DFT results

bulk diffusion of Th in Ir was studied in rev-vdW-DF2 (remark: the same calculation in r2SCAN missed its lab check), where its energy of the substitutional Th above the most stable state of Th there equals 0.00 eV and its energy of the pair of substitutional Th and a vacancy on Ir sites above the most stable state of Th there equals 0.69 eV.